DFT results

Q: What does r2SCAN give for Mg₂TaPd₃Sb₃ (space group Cc)?
A: The electron effective mass at 7° from the normal to the ab plane is 0.54 m_0, the me* (7° from [100]) is 0.76 m_0 and the electron m* (∥ b) is 0.80 m_0.

Q: What does r2SCAN give for Li3AgNp2S6 (space group C2/m)?
A: The electron m* (∥ b) is 5.2 m_0 and the effective mass mn* for electrons 4° away from the c axis is 24 m_0.

Q: What does r2SCAN give for RhTaO4 (space group P2/c)?
A: The conduction-band effective mass along the [101̄] axis is 0.62 m_0, the electron m* (∥ b) is 0.93 m_0 and the effective electron mass at 7° to the [101] direction is 1.5 m_0.

Q: What does r2SCAN+U give for MgTi₃V₅O₁₆ (space group P1)?
A: The electron effective mass at 10° from the b axis is 2.4 m_0 and the effective mass of electrons at an angle of 10° to the normal of the (100) plane is 6.2 m_0.